Computed values

Calculations on TiZrCa2O6 in P21/c with DFT-HSE06 yield a calculated energy gap of 4.58 eV.

Calculations on Bi4ScPaSr2 in P2/m with DFT-HSE06 yield a calculated energy gap of 0.43 eV.

With DFT-HSE06, we obtain for ScY2Li3Te6 in C2/m a calculated energy gap of 1.48 eV.

With DFT-HSE06, we obtain for Cu2NiSn in P4/mmm a calculated energy gap of 0.00 eV.

With DFT-HSE06, we obtain for Ca2SrSiO in P4/mmm a calculated energy gap of 0.15 eV.

Calculations on Cs2SnW3O12 in C2 with DFT-HSE06 yield a calculated energy gap of 4.41 eV.

With GW (G0W0@r2SCAN), we obtain for MoInO4 in Cmmm a calculated energy gap of 1.49 eV.

Calculations on CoRaO2Br in Cmcm with DFT-HSE06 yield a calculated energy gap of 3.70 eV.